DFT-r2SCAN run on NiPd2Zn [I4/mmm, #139], (103) slab finished: surface energy = 1.72 J/m2
r2SCAN+rVV10 run on AgCuZnGeTe4 [I-4, #82], (112) slab finished: surface energy = 0.48 J/m2
DFT-PBEsol run on CaNbO3 [Pnma], (001) surface finished: surface energy = 1.27 J/m2
DFT-r2SCAN run on Ca3Zn2S5 [Pnma, #62], (301) slab finished: surface energy = 0.90 J/m2
DFT-r2SCAN run on Hf5Zn4 [I4/mmm, #139], (001) slab finished: surface energy = 1.77 J/m2
DFT-r2SCAN run on Fe3ReO8 [P1], (010) surface (remark: may be polar) finished: surface energy = 0.42 J/m2
DFT-r2SCAN run on WMn4SiB2 [I4/mcm, #140], (102) slab finished: surface energy = 2.18 J/m2
DFT-r2SCAN run on CaBe(CO3)2 [C2221], (001) surface finished: surface energy = 0.61 J/m2